Calculated properties

When the (114) facet of orthorhombic La$_3$Au$_4$Ge$_4$ in No. 71 is calculated with RPBE, the RPBE ΔE$_{ads}$(*H) is -0.14 eV.